First-principles data

PBE0-D3(BJ) gives the gas-phase reaction SnCl3(O2CH) → SnCl3 + O2CH a shortest Sn-O distance to the leaving group in the reactant geometry of 2.105 Å, a largest Sn-O separation between the centre and the leaving ligand in the reactant of 2.305 Å, a total WMBO to the leaving ligand of 0.71, a total Bader charge of the departing ligand in the reactant complex of -0.61 e and an electronic dissociation energy to unrelaxed fragments of 360 kJ/mol.